compound; space group; theory; result
(321)-oriented Zn2Be8Se7S3 surface; P1; r²SCAN+rVV10; γ_surf 0.70 J/m2
NbRhSn; F-43m; HSE06; computed VBM–CBM gap 1.31 eV
(11-26)-oriented Zn2AuInS4 surface; R-3m; r2SCAN; γ_surf 0.58 J/m2
MgWN2; P21/m; r²SCAN+rVV10; volume per atom 9.9 Å3/atom
LuSbSe3; C2/c; r²SCAN+rVV10; bulk elastic modulus 25 GPa
ScHfO3(OH); P2_1/c; r2SCAN; "density 6.78 g/cm³; decomposition energy (negative if stable) 36 meV/atom; cohesive energy 6.64 eV atom⁻¹"
Th3CO4; R-3m; DD-RSH-CAM with spin-orbit coupling; computed VBM–CBM gap 2.43 eV
Sc3Hf3Hg2PbB8N; P3m1; r2SCAN; computed VBM–CBM gap 0.00 eV